compound; symmetry; theory; remark; formation energy per atom [eV/atom]; expt.
Mg1 S3 Se1 Zn3; #6; PBEsol; -; -0.92; -
Cr1 Ge2 Te6 W1; #146; PBE+D3(BJ); -; 0.01; -
YScInN3; P3m1; PET-OMAD-S (machine-learned potential); -; -1.24; -
Mg1 O4 Si1 Zn1; #24; MACE-MPA-0+D3(BJ) (machine-learned potential); -; -2.60; -
Mo1 Re1 S4; #8; PBE; doubtful: it includes the strain energy of another functional's geometry; -0.58; -
Cd3 O4 Zn1; #221; SevenNet-l3i5 (machine-learned potential); -; -1.02; -
Ca1 F8 Mg3; #221; PBE; doubtful: it includes the strain energy of another functional's geometry; -3.51; -
Cd3 Mg1 O8 Pb2; #166; r²SCAN; doubtful: it includes the strain energy of another functional's geometry; -1.36; -
Si2 Ti1 Zr1; #31; LDA; doubtful: it includes the strain energy of another functional's geometry; -0.89; -
germanium dioxide (GeO2); #96; SevenNet-l3i5 (machine-learned potential); -; -1.61; GeO2 (phase not stated): formation enthalpy -1.86 eV/atom (298 K)
Bi1 In1 Se3; #160; PBEsol+D3(BJ); doubtful: it includes the strain energy of another functional's geometry; -0.42; -
Cu2 Mg1 O4 Ti1; #12; MACE-MPA-0 (machine-learned potential); -; -2.12; -
Al2 Ga1 In1 O6; #146; MACE-MPA-0 (machine-learned potential); -; -2.46; -
Cd1 S5 Zn4; #160; PET-OMat-S+D3(BJ) (machine-learned potential); -; -0.82; -
Ga4 In2 P1 Sb5; #6; LDA; -; -0.15; -
GaAl3Sb4; Pm; r²SCAN; -; -0.24; -